DFT results

r2SCAN meta-GGA predicts that Ac3Ir (C2/m) has a ΔHf of -0.49 eV/atom. r2SCAN meta-GGA predicts that trigonal HgNa2Cs2Se2 (P3m1) has a ΔHf of -0.98 eV/atom. r2SCAN+rVV10 gives tetragonal InPdMg2 (P4/mmm) a ΔHf of -0.39 eV/atom. In experiments on LuI3 (R-3), the formation enthalpy is -548 kJ/mol, or -1.42 eV/atom (298 K). HSE06+D3 predicts that rhombohedral lutetium iodide (R-3) has a ΔHf of -1.53 eV/atom. GGA-PBEsol gives Ca4Cu3H12 (Im-3m) a ΔHf of -0.40 eV/atom. r2SCAN meta-GGA gives 3R-copper gallium oxide a ΔHf of -1.49 eV/atom. r2SCAN+rVV10 gives trigonal Pb12MoS2 (P-3m1) a ΔHf of -0.14 eV/atom. r2SCAN meta-GGA gives tetragonal PbTh2 (I4/mmm) a ΔHf of -0.35 eV/atom. GGA-PBEsol predicts that tetragonal Cu2MgCaGe2 (P4/nmm) has a ΔHf of -0.34 eV/atom. As measured, B2O3 (hexagonal, P3121) has a formation enthalpy of -1272 kJ/mol. r2SCAN+rVV10 gives tetragonal boron oxide (P41212) a ΔHf of -2.54 eV/atom. r2SCAN meta-GGA gives Sm2VO4(PO4) (I-4m2) a ΔHf of -3.27 eV/atom. r2SCAN meta-GGA gives Ca2Ti3N5 (R-3m) a ΔHf of -1.69 eV/atom. r2SCAN+rVV10 predicts that Cd4AsSe2Cl (Pm) has a ΔHf of -0.63 eV/atom. vdW-DF-cx gives TaW2Te6 (Cm) a ΔHf of -0.14 eV/atom. r2SCAN meta-GGA gives KAgCl2 (R-3m) a ΔHf of -1.41 eV/atom. r2SCAN meta-GGA gives cubic antimony arsenide (P213) a ΔHf of 0.03 eV/atom.